First-principles data

| Compound | Symmetry | Method | Shear modulus [GPa] | Young's modulus [GPa] | experiment |
|---|---|---|---|---|---|
| Pd2InSe3 | P-3m1 | DFT (r2SCAN) | 23 | 61 | - |
| monoclinic Mg₃Nb₂O₈ | C2/m, no. 12 | DFT (r2SCAN) | 57 | 147 | - |
| Ni2Si | I4/mmm | DFT (r2SCAN) | 57 | 156 | Ni2Si (Pnma): Young's modulus = 160.88 GPa |
| monoclinic Y₂Bi₂O | C2/m, no. 12 | r²SCAN+rVV10 | 31 | 78 | - |
| double perovskite La₂NiRuO₆ | - | DFT (r2SCAN) | 53 | 143 | - |
| tetragonal Ga₂SiSe | I4̄2d, no. 122 | r²SCAN+rVV10 | 38 | 96 | - |
| Ag2HgGeTeSe3 | P1 | DFT (r2SCAN) | 12 | 29 | - |
| triclinic La₂Mo₂O₉ | P1, no. 1 | r²SCAN+rVV10 | 37 | 99 | - |